formula  symmetry  system  functional  density of states within about 0.4 eV of the Fermi energy [states/eV per atom]
Pd7WAl16  #69  near configuration  revTPSS  0.388